Simulation summary

[DFT (r2SCAN)] non-crystalline In-Ga oxide of metal composition In:Ga = 1:2, O atom (bonded to 1 In and 3 Ga; 3.86 Å from the defect) at an O vacancy holding two H (charge 0; as two H on metals; the missing O was bonded to 2 In and 1 Ga; nearest metals Ga at 1.9 Å, Ga at 2.7 Å, In at 2.9 Å, Ga at 3.2 Å and In at 3.3 Å) (remark: not checked against measurements; a learned potential made the glass; with the core hole its sign may differ): initial-state O 1s core-level binding energy shift relative to the O average in the defect-free film = 0.30 eV, initial-state oxygen 1s core-electron binding energy minus that of the same atom without the defect = 0.05 eV
[DFT (r2SCAN)] In-Ga-Zn oxide (amorphous, 1:3:2 metal atomic ratio), O atom (bonded to 2 Ga and 1 Zn; 3.64 Å from the defect) at interstitial H (charge -1; as H on metal; nearest metals Zn at 1.7 Å, Zn at 1.7 Å, Ga at 2.6 Å, Ga at 3.0 Å and Zn at 3.6 Å) (remark: not checked against measurements; a learned potential made the glass; usually not the lowest form at this charge; without the cell's charged background, about 0.2 eV higher per unit of positive charge; with the core hole its sign may differ): initial-state O 1s core-level binding energy shift relative to the O average in the defect-free film = -0.41 eV, initial-state oxygen 1s core-electron binding energy minus that of the same atom without the defect = -0.16 eV
[DFT (r2SCAN)] amorphous In-Ga oxide (In:Ga = 1:1), O atom (bonded to 3 In and 1 Ga; 2.86 Å from the defect) at an O vacancy holding one H (charge -1; as H on metal; the missing O was bonded to 2 In and 2 Ga; nearest metals Ga at 1.9 Å, In at 2.1 Å, In at 2.2 Å, Ga at 2.3 Å and Ga at 3.6 Å) (remark: not checked against measurements; a learned potential made the glass; metals trap two of the electrons, and in HSE06 such forms are almost never as stable as charge +1; without the cell's charged background, about 0.2 eV higher per unit of positive charge; with the core hole its sign may differ): initial-state O 1s core-level binding energy shift relative to the O average in the defect-free film = -0.25 eV, initial-state oxygen 1s core-electron binding energy minus that of the same atom without the defect = 0.21 eV
[DFT (r2SCAN)] non-crystalline Ga-Zn oxide of metal composition Ga:Zn = 1:2, O atom (bonded to 2 Ga and 1 Zn; 3.81 Å from the defect) at an O vacancy (charge +2; the missing O was bonded to 1 Ga and 2 Zn; nearest metals Zn at 2.1 Å, Zn at 2.1 Å, Ga at 2.5 Å, Zn at 2.9 Å and Zn at 3.3 Å) (remark: not checked against measurements; a learned potential made the glass; includes a lasting rearrangement of the glass; without the cell's charged background, about 0.2 eV higher per unit of positive charge; with the core hole its sign may differ): initial-state O 1s core-level binding energy shift relative to the O average in the defect-free film = 0.12 eV, initial-state oxygen 1s core-electron binding energy minus that of the same atom without the defect = 0.14 eV
[DFT (r2SCAN)] amorphous InGaZnO4 generated with a cooling rate of 3 K/ps, O atom (neighbours Zn at 1.96 Å (which has 5 O), Zn at 1.99 Å (4 O), Zn at 2.00 Å (4 O), In at 2.21 Å (6 O)), defect-free quenched configuration #6 (remark: not checked against measurements; a learned potential made the glass): initial-state O 1s core-level binding energy shift relative to the O average in the defect-free film = -0.25 eV
[DFT (r2SCAN)] In-Ga-Zn oxide (amorphous, 2:1:3 metal atomic ratio), O atom (bonded to 2 In and 1 Zn; 3.01 Å from the defect) at interstitial H (charge -1; as H on metal; nearest metals Zn at 1.6 Å, In at 1.9 Å, In at 3.1 Å, In at 3.3 Å and Zn at 3.5 Å) (remark: not checked against measurements; a learned potential made the glass; usually not the lowest form at this charge; without the cell's charged background, about 0.2 eV higher per unit of positive charge; with the core hole its sign may differ): initial-state O 1s core-level binding energy shift relative to the O average in the defect-free film = -0.68 eV, initial-state oxygen 1s core-electron binding energy minus that of the same atom without the defect = -0.16 eV
[DFT (r2SCAN)] In-Ga-Zn oxide (amorphous, 3:1:1 metal atomic ratio), O atom (bonded to 3 In and 1 Zn; 3.09 Å from the defect) at an O vacancy with one H 2.9 Å away (charge -1; as H on metal; the missing O was bonded to 2 In, 1 Ga and 1 Zn; the metals nearest to the vacant site are Ga at 1.4 Å, In at 2.0 Å, In at 2.2 Å, Zn at 2.4 Å and Ga at 3.2 Å) (remark: not checked against measurements; a learned potential made the glass; the structure isn't a minimum in HSE06; it may ionize in a larger cell; metals trap two of the electrons, and in HSE06 such forms are almost never as stable as charge +1; without the cell's charged background, about 0.2 eV higher per unit of positive charge; with the core hole its sign may differ): initial-state O 1s core-level binding energy shift relative to the O average in the defect-free film = -0.05 eV, initial-state oxygen 1s core-electron binding energy minus that of the same atom without the defect = -0.13 eV
[DFT (r2SCAN)] In-Ga-Zn oxide (amorphous, 1:3:6 metal atomic ratio), O atom (bonded to 4 Zn; 2.89 Å from the defect) at an O vacancy holding one H (charge +1; as H on metal; the missing O was bonded to 1 In, 1 Ga and 2 Zn; nearest metals Zn at 1.9 Å, Zn at 2.0 Å, Ga at 2.4 Å, In at 2.4 Å and Zn at 2.9 Å) (remark: not checked against measurements; a learned potential made the glass; without the cell's charged background, about 0.2 eV higher per unit of positive charge; with the core hole its sign may differ): initial-state O 1s core-level binding energy shift relative to the O average in the defect-free film = 0.34 eV, initial-state oxygen 1s core-electron binding energy minus that of the same atom without the defect = 0.07 eV
[DFT (r2SCAN)] non-crystalline Ga-Zn oxide of metal composition Ga:Zn = 2:1, O atom (bonded to 2 Ga and 1 Zn; 3.69 Å from the defect) at interstitial H (charge -1; as H on metal; nearest metals Ga at 1.6 Å, Zn at 1.8 Å, Zn at 3.0 Å, Ga at 3.4 Å and Ga at 3.4 Å) (remark: not checked against measurements; a learned potential made the glass; usually not the lowest form at this charge; without the cell's charged background, about 0.2 eV higher per unit of positive charge; with the core hole its sign may differ): initial-state O 1s core-level binding energy shift relative to the O average in the defect-free film = 0.09 eV, initial-state oxygen 1s core-electron binding energy minus that of the same atom without the defect = -0.01 eV
[DFT (r2SCAN)] In-Ga-Zn oxide (amorphous, 2:3:1 metal atomic ratio), O atom (bonded to 2 In and 1 Ga; 3.26 Å from the defect) at an O vacancy (charge 0; the missing O was bonded to 3 In and 1 Ga; nearest metals In at 1.7 Å, In at 2.3 Å, Ga at 2.5 Å, Ga at 2.8 Å and In at 2.8 Å) (remark: not checked against measurements; a learned potential made the glass; with the core hole its sign may differ): initial-state O 1s core-level binding energy shift relative to the O average in the defect-free film = -0.34 eV, initial-state oxygen 1s core-electron binding energy minus that of the same atom without the defect = -0.20 eV
[DFT (r2SCAN)] In-Ga-Zn oxide (amorphous, 1:2:1 metal atomic ratio), O atom (bonded to 1 In and 2 Ga; 2.97 Å from the defect) at an O vacancy (charge 0; the missing O was bonded to 1 In, 1 Ga and 1 Zn; nearest metals Ga at 1.7 Å, Zn at 1.7 Å, In at 2.9 Å, Ga at 3.1 Å and Ga at 3.2 Å) (remark: not checked against measurements; a learned potential made the glass; includes a lasting rearrangement of the glass; with the core hole its sign may differ): initial-state O 1s core-level binding energy shift relative to the O average in the defect-free film = 0.82 eV, initial-state oxygen 1s core-electron binding energy minus that of the same atom without the defect = 0.25 eV
[DFT (r2SCAN)] amorphous In-Ga-Zn oxide (In:Ga:Zn = 4:1:1), O atom (bonded to 4 In; 3.40 Å from the defect) at interstitial H (charge +1; as a hydroxyl; nearest metals Ga at 2.7 Å, In at 2.7 Å, In at 2.8 Å, In at 2.9 Å and In at 3.0 Å) (remark: not checked against measurements; a learned potential made the glass; includes a lasting rearrangement of the glass; without the cell's charged background, about 0.2 eV higher per unit of positive charge; with the core hole its sign may differ): initial-state O 1s core-level binding energy shift relative to the O average in the defect-free film = 0.32 eV, initial-state oxygen 1s core-electron binding energy minus that of the same atom without the defect = 0.45 eV
[DFT (r2SCAN)] In-Ga-Zn oxide (amorphous, 3:1:2 metal atomic ratio), O atom (bonded to 3 In and 1 Ga; 3.52 Å from the defect) at an O vacancy holding one H (charge -1; as H on metal; the missing O was bonded to 1 In, 1 Ga and 2 Zn; nearest metals Ga at 2.0 Å, Zn at 2.1 Å, Zn at 2.1 Å, In at 2.5 Å and Ga at 3.3 Å) (remark: not checked against measurements; a learned potential made the glass; it may ionize in a larger cell; metals trap two of the electrons, and in HSE06 such forms are almost never as stable as charge +1; without the cell's charged background, about 0.2 eV higher per unit of positive charge; with the core hole its sign may differ): initial-state O 1s core-level binding energy shift relative to the O average in the defect-free film = 0.12 eV, initial-state oxygen 1s core-electron binding energy minus that of the same atom without the defect = -0.20 eV
[DFT (r2SCAN)] In-Ga-Zn oxide (amorphous, 3:2:1 metal atomic ratio), O atom (bonded to 2 In and 2 Ga; 3.41 Å from the defect) at an O vacancy holding one H (charge -1; as H on metal; the missing O was bonded to 1 In, 1 Ga and 1 Zn; nearest metals In at 1.9 Å, Ga at 2.0 Å, Zn at 2.4 Å, In at 2.5 Å and Ga at 3.0 Å) (remark: not checked against measurements; a learned potential made the glass; it may ionize in a larger cell; metals trap two of the electrons, and in HSE06 such forms are almost never as stable as charge +1; includes a lasting rearrangement of the glass; without the cell's charged background, about 0.2 eV higher per unit of positive charge; with the core hole its sign may differ): initial-state O 1s core-level binding energy shift relative to the O average in the defect-free film = 0.58 eV, initial-state oxygen 1s core-electron binding energy minus that of the same atom without the defect = 0.26 eV
[DFT (r2SCAN)] In-Ga-Zn oxide (amorphous, 1:4:1 metal atomic ratio), O vacancy holding two H (charge 0) (remark: not checked against measurements; a learned potential made the glass; with the core hole its sign may differ; some sites include a lasting rearrangement of the glass): initial-state O 1s binding energy shift (averaged over O atoms within 4 Å of the defect, relative to the same atoms in the defect-free structure, mean of 8 sites) = 0.02 eV, O 1s core-level shift ΔEB in the initial-state approximation, averaged over all O within 4 Å of the defect and referenced to those atoms without the defect (lowest value among 8 sites) = -0.06 eV, initial-state O 1s BE shift (avg. over O within 4 Å of the defect vs. same atoms without it, max. of 8 sites) = 0.09 eV, scatter (1σ) of the initial-state O 1s binding-energy shift among 8 sites, each averaged over the O within 4 Å of the defect, relative to the same atoms without it = 0.05 eV
[DFT (r2SCAN)] non-crystalline In-Zn oxide of metal composition In:Zn = 2:1, O atom (bonded to 3 In and 1 Zn; 2.31 Å from the defect) at an O vacancy holding two H (charge 0; as two H on metals; the missing O was bonded to 4 In; nearest metals In at 1.9 Å, In at 2.1 Å, In at 2.4 Å, In at 2.6 Å and In at 3.4 Å) (remark: not checked against measurements; a learned potential made the glass; with the core hole its sign may differ): initial-state O 1s core-level binding energy shift relative to the O average in the defect-free film = 0.27 eV, initial-state oxygen 1s core-electron binding energy minus that of the same atom without the defect = -0.30 eV
[DFT (r2SCAN)] non-crystalline In-Ga oxide of metal composition In:Ga = 1:5, O atom (bonded to 3 Ga; 3.13 Å from the defect) at an O vacancy (charge 0; the missing O was bonded to 3 Ga; nearest metals Ga at 1.5 Å, Ga at 2.0 Å, Ga at 2.1 Å, In at 3.5 Å and Ga at 3.7 Å) (remark: not checked against measurements; a learned potential made the glass; with the core hole its sign may differ): initial-state O 1s core-level binding energy shift relative to the O average in the defect-free film = 0.27 eV, initial-state oxygen 1s core-electron binding energy minus that of the same atom without the defect = 0.22 eV
[DFT (r2SCAN)] In-Ga-Zn oxide (amorphous, 1:1:4 metal atomic ratio), O atom (bonded to 1 In, 1 Ga and 2 Zn; 2.72 Å from the defect) at an O vacancy holding one H (charge -1; as H on metal; the missing O was bonded to 1 Ga and 2 Zn; nearest metals Ga at 1.6 Å, Zn at 1.7 Å, Zn at 2.3 Å, Zn at 3.1 Å and Zn at 3.2 Å) (remark: not checked against measurements; a learned potential made the glass; metals trap two of the electrons, and in HSE06 such forms are almost never as stable as charge +1; without the cell's charged background, about 0.2 eV higher per unit of positive charge; with the core hole its sign may differ): initial-state O 1s core-level binding energy shift relative to the O average in the defect-free film = -0.02 eV, initial-state oxygen 1s core-electron binding energy minus that of the same atom without the defect = 0.07 eV
[DFT (r2SCAN)] amorphous In-Zn oxide (In:Zn = 5:1), O atom (bonded to 4 In; 3.85 Å from the defect) at interstitial H (charge +1; as a hydroxyl; nearest metals Zn at 2.5 Å, In at 2.6 Å, In at 2.7 Å, In at 2.9 Å and In at 3.1 Å) (remark: not checked against measurements; a learned potential made the glass; without the cell's charged background, about 0.2 eV higher per unit of positive charge; with the core hole its sign may differ): initial-state O 1s core-level binding energy shift relative to the O average in the defect-free film = 0.23 eV, initial-state oxygen 1s core-electron binding energy minus that of the same atom without the defect = 0.41 eV
[DFT (r2SCAN)] In-Ga-Zn oxide (amorphous, 2:1:2 metal atomic ratio), O atom (bonded to 1 In, 1 Ga and 2 Zn; 3.38 Å from the defect) at an O vacancy (charge +2; the missing O was bonded to 2 In and 1 Zn; nearest metals In at 2.3 Å, Zn at 2.6 Å, Zn at 2.8 Å, In at 2.9 Å and Zn at 3.2 Å) (remark: not checked against measurements; a learned potential made the glass; without the cell's charged background, about 0.2 eV higher per unit of positive charge; with the core hole its sign may differ): initial-state O 1s core-level binding energy shift relative to the O average in the defect-free film = 0.39 eV, initial-state oxygen 1s core-electron binding energy minus that of the same atom without the defect = -0.02 eV
[DFT (r2SCAN)] non-crystalline Ga-Zn oxide of metal composition Ga:Zn = 1:1, O atom (neighbours Ga at 1.84 Å (which has 4 O), Ga at 1.92 Å (4 O), Zn at 1.98 Å (3 O); 2.45 Å from the defect) at an O vacancy holding one H (charge +1; as H on metal; the missing O was bonded to 1 Ga and 3 Zn; nearest metals Zn at 1.9 Å, Zn at 1.9 Å, Ga at 2.0 Å, Zn at 2.4 Å and Zn at 3.7 Å) (remark: not checked against measurements; a learned potential made the glass; without the cell's charged background, about 0.2 eV higher per unit of positive charge; with the core hole its sign may differ): initial-state O 1s core-level binding energy shift relative to the O average in the defect-free film = 0.15 eV, initial-state oxygen 1s core-electron binding energy minus that of the same atom without the defect = 0.67 eV
[DFT (r2SCAN)] non-crystalline In-Zn oxide of metal composition In:Zn = 1:1, O atom (bonded to 2 In and 2 Zn; 3.56 Å from the defect) (the higher in shift of 2 such) at an O vacancy (charge +2; the missing O was bonded to 1 In and 2 Zn; nearest metals Zn at 2.0 Å, Zn at 2.1 Å, In at 2.2 Å, Zn at 3.4 Å and Zn at 3.6 Å) (remark: not checked against measurements; a learned potential made the glass; without the cell's charged background, about 0.2 eV higher per unit of positive charge; with the core hole its sign may differ): initial-state O 1s core-level binding energy shift relative to the O average in the defect-free film = 0.31 eV, initial-state oxygen 1s core-electron binding energy minus that of the same atom without the defect = -0.09 eV
[DFT (r2SCAN)] non-crystalline In-Zn oxide of metal composition In:Zn = 1:2, O atom (bonded to 1 In and 3 Zn; 3.76 Å from the defect) at an O vacancy (charge 0; the missing O was bonded to 1 In and 3 Zn; nearest metals Zn at 1.7 Å, Zn at 1.8 Å, In at 2.2 Å, Zn at 2.7 Å and In at 3.0 Å) (remark: not checked against measurements; a learned potential made the glass; it may ionize in a larger cell; includes a lasting rearrangement of the glass; with the core hole its sign may differ): initial-state O 1s core-level binding energy shift relative to the O average in the defect-free film = 0.20 eV, initial-state oxygen 1s core-electron binding energy minus that of the same atom without the defect = -0.01 eV
[DFT (r2SCAN)] In-Ga-Zn oxide (amorphous, 5:1:3 metal atomic ratio), O atom (bonded to 2 In and 2 Zn; 3.54 Å from the defect) at an O vacancy holding two H (charge +2; as one H on metal and a hydroxyl; the missing O was bonded to 2 In, 1 Ga and 1 Zn; nearest metals In at 2.2 Å, Zn at 2.2 Å, In at 2.3 Å, Ga at 2.3 Å and In at 3.4 Å) (remark: not checked against measurements; a learned potential made the glass; without the cell's charged background, about 0.2 eV higher per unit of positive charge; with the core hole its sign may differ): initial-state O 1s core-level binding energy shift relative to the O average in the defect-free film = -0.01 eV, initial-state oxygen 1s core-electron binding energy minus that of the same atom without the defect = 0.06 eV
[DFT (r2SCAN)] In-Ga-Zn oxide (amorphous, 10:1:1 metal atomic ratio), O atom (bonded to 3 In and 1 Zn; 3.60 Å from the defect) at an O vacancy (charge 0; the missing O was bonded to 2 Ga and 1 Zn; nearest metals Ga at 1.5 Å, Ga at 1.7 Å, Zn at 2.1 Å, Ga at 3.2 Å and In at 3.5 Å) (remark: not checked against measurements; a learned potential made the glass; it may ionize in a larger cell; with the core hole its sign may differ): initial-state O 1s core-level binding energy shift relative to the O average in the defect-free film = 0.40 eV, initial-state oxygen 1s core-electron binding energy minus that of the same atom without the defect = 0.00 eV
[DFT (r2SCAN)] In-Ga-Zn oxide (amorphous, 5:1:6 metal atomic ratio), O atom (bonded to 2 In and 1 Zn; to 2 In and 2 Zn without the defect; 3.97 Å from the defect) at interstitial H (charge -1; as a hydroxyl; nearest metals Zn at 2.3 Å, In at 2.5 Å, Ga at 2.8 Å, In at 3.0 Å and Zn at 3.2 Å) (remark: not checked against measurements; a learned potential made the glass; it may ionize in a larger cell; metals trap two of the electrons, and in HSE06 such forms are almost never as stable as charge +1; includes a lasting rearrangement of the glass; without the cell's charged background, about 0.2 eV higher per unit of positive charge; with the core hole its sign may differ): initial-state O 1s core-level binding energy shift relative to the O average in the defect-free film = -0.41 eV, initial-state oxygen 1s core-electron binding energy minus that of the same atom without the defect = -0.27 eV
[DFT (r2SCAN)] non-crystalline In-Ga oxide of metal composition In:Ga = 2:1, O atom (bonded to 2 In and 1 Ga; 3.53 Å from the defect) at interstitial H (charge -1; as a hydroxyl; nearest metals In at 2.4 Å, Ga at 2.4 Å, In at 2.6 Å, In at 2.6 Å and In at 3.1 Å) (remark: not checked against measurements; a learned potential made the glass; metals trap two of the electrons, and in HSE06 such forms are almost never as stable as charge +1; includes a lasting rearrangement of the glass; without the cell's charged background, about 0.2 eV higher per unit of positive charge; with the core hole its sign may differ): initial-state O 1s core-level binding energy shift relative to the O average in the defect-free film = -0.18 eV, initial-state oxygen 1s core-electron binding energy minus that of the same atom without the defect = 0.13 eV
[DFT (r2SCAN)] non-crystalline In-Ga oxide of metal composition In:Ga = 3:1, O atom (bonded to 3 In and 1 Ga; 3.48 Å from the defect) at interstitial H (charge -1; as H on metal; nearest metals In at 1.8 Å, In at 1.9 Å, In at 2.9 Å, In at 3.2 Å and In at 3.3 Å) (remark: not checked against measurements; a learned potential made the glass; usually not the lowest form at this charge; without the cell's charged background, about 0.2 eV higher per unit of positive charge; with the core hole its sign may differ): initial-state O 1s core-level binding energy shift relative to the O average in the defect-free film = -0.12 eV, initial-state oxygen 1s core-electron binding energy minus that of the same atom without the defect = -0.01 eV
[DFT (r2SCAN)] In-Ga-Zn oxide (amorphous, 2:1:1 metal atomic ratio), O atom (bonded to 2 In, 1 Ga and 1 Zn; 3.98 Å from the defect) at an O vacancy holding one H (charge +1; as H on metal; the missing O was bonded to 1 In and 2 Ga; nearest metals Ga at 1.7 Å, Ga at 2.2 Å, In at 2.3 Å, In at 3.0 Å and Zn at 3.4 Å) (remark: not checked against measurements; a learned potential made the glass; without the cell's charged background, about 0.2 eV higher per unit of positive charge; with the core hole its sign may differ): initial-state O 1s core-level binding energy shift relative to the O average in the defect-free film = 0.38 eV, initial-state oxygen 1s core-electron binding energy minus that of the same atom without the defect = -0.02 eV
[DFT (r2SCAN)] non-crystalline Ga-Zn oxide of metal composition Ga:Zn = 5:1, O atom (bonded to 4 Ga; 2.78 Å from the defect) at an O vacancy holding one H (charge +1; as H on metal; the missing O was bonded to 3 Ga; nearest metals Ga at 1.7 Å, Ga at 2.3 Å, Ga at 2.5 Å, Ga at 2.9 Å and Ga at 3.3 Å) (remark: not checked against measurements; a learned potential made the glass; without the cell's charged background, about 0.2 eV higher per unit of positive charge; with the core hole its sign may differ): initial-state O 1s core-level binding energy shift relative to the O average in the defect-free film = 0.18 eV, initial-state oxygen 1s core-electron binding energy minus that of the same atom without the defect = 0.23 eV
[DFT (r2SCAN)] amorphous Ga2O3, O atom (bonded to 3 Ga; 2.61 Å from the defect) at an O vacancy holding two H (charge +2; as one H on metal and a hydroxyl; the missing O was bonded to 3 Ga; nearest metals Ga at 1.7 Å, Ga at 2.1 Å, Ga at 2.9 Å, Ga at 3.3 Å and Ga at 3.4 Å) (remark: not checked against measurements; a learned potential made the glass; without the cell's charged background, about 0.2 eV higher per unit of positive charge; with the core hole its sign may differ): initial-state O 1s core-level binding energy shift relative to the O average in the defect-free film = 0.05 eV, initial-state oxygen 1s core-electron binding energy minus that of the same atom without the defect = 0.28 eV